LiZrPdAl (space group No. 131) was studied in DFT-PBEsol, where its cell volume per atom equals 16 Å³/atom. Ca₈Pd₅AuZn₂ (space group No. 42) (Fmm2 ordering, 17% unlike pairs) was studied in mBEEF (remark: doubtful: it includes the strain energy of another functional's geometry), where its E − E(Fmm2 order, 33% unlike pairs) equals -0.273 meV atom⁻¹. Within TM, MnMoF₆ (space group No. 194) is found to have a DOS near EF (about ±0.4 eV) of 0.643 states/eV per atom, a spin polarisation of the electronic states near the Fermi level of 3.24 % and a maximum local spin moment of 4.718 μ_B. Within OFR2, FeIr₄Si₂ (space group No. 166) is found to have a calculated Eg of 0.0 eV. Within DFT-r2SCAN, SnSi4Ge5 (space group Imm2) (+4.5% shear strain between [100] and [001]) is found to have a calculated Eg of 0.3 eV. Ti₂MnIr₂PdAl₂ (space group No. 115) (biaxial ε∥ = +1.6%, (001) plane) was studied in DFT-r2SCAN, where its cell volume per atom equals 14 Å³/atom. Within HISS, AuAg (space group No. 11) is found to have a cell volume per atom of 18 Å³/atom. Within DFT-r2SCAN, UNi₄Al (space group No. 216) (under biaxial strain of +3% in the (001) plane, other dimensions fixed) is found to have a lowest q = 0 optical phonon frequency ν_opt (minus sign if imaginary) of -48.60 cm^-1. Within r2SCAN-L, HfCrIr6 (space group P4/mmm) is found to have a total magnetic moment per atom of 0.1 μB/atom. Within PET-OMat-S (machine-learned potential), Au₃CuInBi (space group No. 156) (remark: doubtful: it relaxed to a cell whose proportions differ from the given one's by over 8%) is found to have an E_f of 0.0 eV per atom. Ba2Ge2AsP3 (space group C2) was studied in DFT-HSE06, where its calculated Eg equals 1.1 eV. Ba2UP2O10 (space group C2/m) (+1.5% biaxial strain in the (100) plane) was studied in DD-PBE0, where its calculated lowest direct bandgap equals 6.296 eV.